hybrid DFT (HSE06) run on α-alumina (No. 167), F–vacancy complex (F(O)–V(O)), charge 0, spin 1/2, about C1 symmetry, nucleus: O with 4 Al at 1.84 to 1.98 Å, 3.79 Å from the atom with the most spin finished: net p spin on the atom (in its PAW sphere) = 0.011 electrons
hybrid DFT (HSE06) run on α-quartz SiO2 (P3221), Al on Si's site, charge +1, spin 1, about C2 symmetry, nucleus: O with 1 Si at 1.60 Å and 1 Al at 1.67 Å, 2.79 Å from the atom with the most spin, mean of 2 alike (remark: HSE06, which gave the structure, may spread the hole too far) finished: net p spin on the atom (in its PAW sphere) = 0.099 electrons
hybrid DFT (HSE06) run on β-gallium oxide, N–vacancy complex (N(O)–V(O)), charge 0, spin 1/2, on the O site with 3 Ga at a mean 1.91 Å and the O site with 4 Ga at a mean 2.01 Å, about Cs symmetry, nucleus: O with 3 Ga at 1.84 to 1.94 Å, 3.48 Å from the atom with the most spin, mean of 2 alike (remark: this charge is never the stable one) finished: net p spin on the atom (in its PAW sphere) = 0.005 electrons
hybrid DFT (HSE06) run on IGZO (InGaZnO4) (No. 10), F–F complex (F(i)–F(i)), Ga and Zn ordered in rows, charge -1, spin 1/2, about Cs symmetry, nucleus: O with 2 Zn at 1.91 to 2.04 Å and 2 Ga at 1.93 to 2.05 Å, 2.44 Å from the atom with the most spin, mean of 2 alike (remark: this charge is never the stable one) finished: net p spin on the atom (in its PAW sphere) = 0.043 electrons
hybrid DFT (HSE06) run on baddeleyite-type hafnium oxide, Fe replacing Hf (Fe(Hf)), charge 0, spin 2, about C1 symmetry, nucleus: O with 3 Hf at 2.09 to 2.19 Å and 1 Fe at 2.26 Å, 2.26 Å from the atom with the most spin (remark: the ground state is unsure) finished: net p spin on the atom (in its PAW sphere) = 0.050 electrons
hybrid DFT (HSE06) run on monoclinic ZrO2 (P21/c), Fe on Zr's site, charge +1, spin 5/2, about C1 symmetry, nucleus: O with 1 Fe at 1.96 Å and 3 Zr at 2.19 to 2.56 Å, 1.96 Å from the atom with the most spin finished: net p spin on the atom (in its PAW sphere) = 0.016 electrons
hybrid DFT (HSE06) run on wurtzite GaN (P63mc), Cu on Ga's site, charge +1, spin 3/2, about C3v symmetry, nucleus: N with 1 Cu at 1.96 Å and 3 Ga at 1.97 to 1.98 Å, 1.96 Å from the atom with the most spin, mean of 3 alike finished: net p spin on the atom (in its PAW sphere) = 0.307 electrons
hybrid DFT (HSE06) run on beta-Si3N4 (P63/m), Mn on Si's site, charge -2, spin 5/2, about Cs symmetry, nucleus: N with 2 Si at 1.65 Å and 1 Mn at 1.98 Å, 1.98 Å from the atom with the most spin finished: net p spin on the atom (in its PAW sphere) = 0.019 electrons
hybrid DFT (HSE06) run on ordered Hf0.5Zr0.5O2 (No. 7), Cu replacing Hf (Cu(Hf)), polar orthorhombic phase, Hf and Zr in alternate (001) planes, charge +2, spin 3/2, about C1 symmetry, nucleus: O with 1 Zr at 2.22 Å, 1 Hf at 2.25 Å and 1 O at 2.50 Å, with the most spin (remark: a lower, rearranged state exists) finished: net p spin on the atom (in its PAW sphere) = 0.726 electrons
hybrid DFT (HSE06) run on rutile titanium dioxide, Cu replacing Ti (Cu(Ti)), charge +2, spin 5/2, about C1 symmetry, nucleus: O with 3 Ti at 1.91 to 2.00 Å, 3.51 Å from the atom with the most spin, mean of 2 alike (remark: a lower, rearranged state exists) finished: net p spin on the atom (in its PAW sphere) = 0.025 electrons
hybrid DFT (HSE06) run on bixbyite indium oxide (No. 206), N–F complex (N(O)–F(i)), charge -1, spin 1/2, about C1 symmetry, nucleus: N with 3 In at 2.13 to 2.19 Å, part of the defect and with the most spin (remark: a lower, rearranged state exists) finished: net p spin on the atom (in its PAW sphere) = 0.531 electrons
hybrid DFT (HSE06) run on zinc oxide (ZnO), C replacing O (C(O)), charge 0, spin 1, about C1 symmetry, nucleus: O with 4 Zn at 1.97 to 1.98 Å, 3.19 Å from the atom with the most spin finished: net p spin on the atom (in its PAW sphere) = 0.036 electrons